orthorhombic Mn₂InC₂ [Cmmm, #65] was studied in DFT-PBEsol (remark: not the ground state), where its density of states within about 0.2 eV of the Fermi level equals 0.551 states/eV per atom, its spin polarisation near the Fermi level equals -34.18 % and its largest spin moment on one atom equals 2.802 μB. Within WC, tetragonal HfPdCoSi₂ [I4̄m2, #119] is found to have a density of states within about 0.2 eV of the Fermi level of 0.609 states/eV per atom.